Simulation summary

We ran TASK on Ba2Si3O8 (P21, #4) ((001) in-plane biaxial strain of +0.75%) (remark: doubtful) and found that its direction-averaged hole mass m_h (harmonic mean) is 6.497 m0.
When C16H8N2 (P-1, #2) is calculated with EV93 (remark: doubtful), the direction-averaged hole mass m_h (harmonic mean) is 3.892 m0.
We ran r2SCAN meta-GGA on In2Al2PSb3 (P-4m2) and found that its direction-averaged hole mass m_h (harmonic mean) is 0.152 m0, its G_Hill is 29.91 GPa, its modulus of elasticity (Hill average) is 75.65 GPa, its elastic tensor component C11 is 99.50 GPa and its elastic tensor component C12 is 21.14 GPa.
We ran DFT-LDA on CdSe (cadmium selenide) (R-3m, #166) and found that its direction-averaged hole mass m_h (harmonic mean) is 0.571 m0. Experimentally, CdSe (P63mc) has a hole mass of 0.6 m_e.